Calculated properties

With DD-RSH-CAM with spin-orbit coupling, we obtain for zircon-type HfSiO4 a calculated band-gap energy of 8.95 eV. Experimentally, HfSiO4 (amorphous) has a band gap of 6.0 eV.